{"compound": "free-standing (112) slab of tetragonal (P42/nmc) Hf0.5Zr0.5O2 with 8 cation layers", "system": "clean film at a biaxial strain of -1.5%, Hf planes alternating with Zr planes, indexed to a 3.6 × 3.6 × 5.2 Å bulk cell", "method": "r2SCAN on r2SCAN+rVV10 geometries", "remark": "not checked against measurements", "E_surf (mean of both faces, relative to the equally strained crystal) [J/m2]": 1.69, "total energy referenced to the zero-strain bulk monoclinic phase (space group P21/c) [meV per cation]": 602.8, "total energy of the uncleaved crystal at matching strain relative to that of undeformed monoclinic bulk (space group P21/c) [meV per cation]": 133.3, "absolute difference in E_vac between the top and bottom surfaces [eV]": 0.06}
{"compound": "isolated slab with 4 metal-atom layers built from bulk P21/c HfO2 in the (010) orientation", "system": "nothing adsorbed on either face", "method": "r2SCAN+rVV10", "remark": "not checked against measurements; it may have no barrier to the lower form; only metastable", "E_surf (mean of both faces) [J/m2]": 2.45, "energy above the bulk monoclinic (P21/c) polymorph [meV per cation]": 1006.7, "relative energy (vs. this slab's lowest-energy structure found) [meV per cation]": 355, "absolute difference in E_vac between the top and bottom surfaces [eV]": 0.01}
{"compound": "free-standing (110) slab of tetragonal (P42/nmc) ZrO2 with 7 cation layers", "system": "bare slab, Miller indices for a 3.6 × 3.6 × 5.2 Å cell", "method": "LDA on r2SCAN+rVV10 geometries", "remark": "not checked against measurements; it may have no barrier to the lower form; only metastable", "E_surf (mean of both faces) [J/m2]": 2.11, "energy above the bulk monoclinic (P21/c) polymorph [meV per cation]": 552.8, "absolute difference in E_vac between the top and bottom surfaces [eV]": 0.01}